Computed values

We ran transition-state theory on rev-vdW-DF2//r²SCAN+rVV10 (no better than guessing on published processes) on the initial uptake of RuO4 after the inhibitor acetic acid (100 Pa; a full layer wherever it stays) on bare Ru(0001) surface versus a methylated amorphous SiO₂ surface used to model SiOCH, with 2.8 Si-CH₃ and 1.4 OH per nm² (partial pressure of the precursor: 10 Pa) (remark: this method missed its lab check on sticking probabilities; first steps on ideal surfaces, not a film's selectivity; one patch of a glass that a learned potential made; the slab may have a lower form; this approach missed its lab check on selectivity; uptake on Ru(0001) is rough; uptake on SiOCH may be too low) and found that its log10 of the uptake rate on Ru(0001) over that on SiOCH (150 °C) is 4.3.